Calculated properties

Within G0W0@ωB97X-D3(BJ)//ωB97X-D3(BJ), gaseous SbCl (name: antimony monochloride) (remark: not checked against measurements) is found to have an IE of occupied level 1, numbered from the top with degenerate levels merged of 8.7 eV, an IE of occupied level 2, numbered from the top with degenerate levels merged of 11.8 eV, an IE of occupied level 3, numbered from the top with degenerate levels merged of 11.9 eV, an IE of occupied level 4, numbered from the top with degenerate levels merged of 12.3 eV, an IE of occupied level 5, numbered from the top with degenerate levels merged of 12.6 eV and an IE of occupied level 6, numbered from the top with degenerate levels merged of 16.3 eV.

Within r²SCAN+rVV10//rev-vdW-DF2, the reaction Ru(dmbd)(CO)3* → Ru(dmbd)(CO)2* + CO* on Ru(0001) precovered with 3.8 CO per nm² (1.59 nm² cell, dmbd: 2,3-dimethylbutadiene) (remark: the same calculation in rev-vdW-DF2 missed its lab check on clean surfaces' barriers; a ligand is bound by another atom than usual; an adsorbed state may be short-lived) is found to have a forward activation barrier from the adsorbed reactant of 0.38 eV.